First-principles data

formula & symmetry & system & theory & remark & result \\
\hline
spinel zinc gallium oxide & Fd$\bar{3}$m, cubic & - & evGW0 & - & computed E$_{gap}$ 5.30 eV \\
Cd$_{23}$HgMg$_8$Se$_{32}$ & P$\bar{4}$2m, tetragonal & - & HSEsol & - & computed E$_{gap}$ 1.87 eV \\
Pb$_3$B$_2$O$_6$ & C2/m, monoclinic & - & HSE06 hybrid DFT & - & computed smallest direct gap 3.95 eV \\
ReB$_{26}$N$_{27}$ & Cm, monoclinic & - & HSE06 hybrid DFT & - & computed E$_{gap}$ 1.79 eV \\
Zr$_5$MgN$_6$ & C2/m, monoclinic & - & DFT (PBEsol) & 100% if the elements aren't told apart & fraction of the Wulff shape covered by the predominant {hkl} family 67 % \\
BeZnGe$_2$N$_4$ & I$\bar{4}$, tetragonal & Rh-for-Ge substitution & r2SCAN, against HSE06's band edges & - & donor level below the CBM 2.15 eV; acceptor level position above E$_v$ 2.73 eV; deepest defect transition level, from the nearer of the VBM and CBM 1.68 eV \\
NaLuTe2 & R-3m & - & HSE06 hybrid DFT & - & computed E$_{gap}$ 1.89 eV \\
Al2IrO6 & P42/mnm & - & r2SCAN+rVV10 & - & mass density 6.71 g/cm³; ΔE vs. competing phases 40 meV per atom; cohesive energy of the solid 5.76 eV per atom; electronic density of states at the Fermi level N(E$_F$) 0.13 per eV per atom \\
Ga$_2$SiS & I$\bar{4}$2d, tetragonal & start: r²SCAN & GW (G0W0@r2SCAN) & - & computed E$_{gap}$ 2.29 eV \\
AgMgGaSe3 & I-42d & - & HSE06 hybrid DFT & - & computed E$_{gap}$ 2.01 eV \\
monoclinic diarsenic triselenide & P2$_1$/c, monoclinic & - & an optimally tuned hybrid (PBE-based) & - & optimally tuned α$_{SR}$ 25.8 %; spread of the Wannier function used for tuning 2.87 Å² \\
CsCl-type ZnSc & - & (211) surface & r2SCAN+rVV10 & - & E$_{vac}$ − E$_F$ 3.62 eV \\
Al$_4$La & I4/mmm, tetragonal & (110) surface & r2SCAN meta-GGA & - & E$_{vac}$ − E$_F$ 3.79 eV \\
dirubidium chromate (Rb$_2$CrO$_4$) & Pnma, orthorhombic & (001) surface, no spin & r2SCAN meta-GGA & - & γ$_{surf}$ 0.24 J/m2 \\
Zr$_2$GeAs$_3$ & P$\bar{4}$m2, tetragonal & - & r2SCAN meta-GGA & - & incompressibility 115 GPa \\
Ho$_5$PbTe$_5$ & C2/m, monoclinic & - & r2SCAN+rVV10 & - & shear modulus G 35 GPa; modulus of elasticity 86 GPa \\